| compound | symmetry | case | method | remark | valence band maximum below the vacuum level [eV] | experiment |
|---|---|---|---|---|---|---|
| zinc-blende SiGe (110) surface | F4̄3m | d_slab = 9.9 Å, hydrogen termination | LDA | - | 4.31 | - |
| chalcopyrite lithium indium telluride (110) surface | - | 9.2 Å slab | PBEsol | - | 5.55 | - |
| AlScYN₃ (112̄0) surface | P3m1 | 9.5 Å slab | r²SCAN | - | 3.24 | - |
| MnBi2Te4 | - | sheet | PBEsol | - | 4.66 | - |
| Mg₂CaSb₂ (0001) surface | P3̄m1 | 14.9 Å slab | PBEsol | - | 3.91 | - |
| Al₂InSb₃ (010) surface | Imm2 | 13.5 Å slab | r²SCAN | - | 4.95 | - |
| In4AlAs5 | Cm | (010) surface, 6.5 Å film | PBE | - | 5.01 | - |
| wurtzite GaN | P63mc | (10-10) surface, 5.5 Å film | LDA | - | 6.07 | GaN (P63mc): ionisation energy = 7.5 eV (p-type; sum of electron affinity and band gap) |
| Ge₂SSe | - | neutral missing Se atom in a sheet, 32 atoms per supercell | LDA | doubtful | 4.67 | - |
| InScO₃ (0001) surface | R3̄ | 19.1 Å slab | LDA | - | 6.47 | - |
| perovskite barium zirconium sulfide (001) surface | Pnma | 10.5 Å slab | HSE06 | doubtful: a label or description may not fit the structure that was computed | 6.34 | - |
| BiAgAsI (112̄0) surface | R3m | 10.4 Å slab | PBE | doubtful: the cells may differ in a second way, such as a distortion that only some of them made, so their differences needn't come from the stated change | 5.12 | - |
| trigonal lithium niobate (112̄0) surface | - | 5.2 Å slab | PBE | - | 6.74 | - |
| ZnHgCdTe₃ (010) surface | Imm2 | 6.7 Å slab | LDA | - | 5.22 | - |
| In₃P₂Sb (100) surface | I4̄m2 | 8.6 Å slab | HSE06+D3(BJ) | - | 5.08 | - |
| Ti₂N₂O (010) surface | Cmc2₁ | 9.0 Å slab | PBEsol | - | 4.70 | - |
| GaSe | C2/m | sheet, 1 layer | rev-vdW-DF2 | - | 5.52 | GaSe (phase not stated): ionisation energy = 5.4 eV |
| AlTaO₄ (aluminum tantalate) | C2/m | (110) face, 3.6 Å slab | LDA | - | 7.60 | - |
| BiSb | P21/m | (010) surface, 11.2 Å film | r²SCAN | - | 4.61 | - |
| karrooite (magnesium dititanate) | - | (001) face, 14.8 Å slab | LDA | - | 6.36 | - |
| Bi₃SbS₂Te₄ | - | freestanding sheet | PBEsol | doubtful | 5.24 | - |
| GaLuO₃ (112̄0) surface | R3c | 8.1 Å slab | r2SCAN+D3(BJ) | - | 6.65 | - |
| ZrO2 | P42/nmc | (100) surface, 16.3 Å film | HSE06@PBE | - | 6.86 | - |
| PtSnS₂Se₂ | C2/m | freestanding sheet, thickness 1 layer | rev-vdW-DF2 | - | 5.56 | - |